Simulation summary

1. Ga7Fe5Nd in Imm2, orthorhombic: DFT-r2SCAN compression modulus 109 GPa
2. PdCa2Ge3 in P6/mmm, hexagonal: DFT-r2SCAN compression modulus 66 GPa
3. BeB2C2 in Pmmn: DFT-r2SCAN compression modulus 202 GPa
4. Sn4Pd6Sr in P-6m2, hexagonal: r²SCAN+rVV10 compression modulus 120 GPa